{"compound": "nisbite (NiSb2)", "system": "+2.4% (001) biaxial strain, out-of-plane dimension fixed", "method": "DFT-PBEsol", "average DOS within approximately ±0.2 eV of the Fermi level [states/eV per atom]": 0.475}
{"compound": "CdNSe3", "space_group": "No. 12", "method": "PBE+D3(BJ)", "average DOS within approximately ±0.2 eV of the Fermi level [states/eV per atom]": 0.281}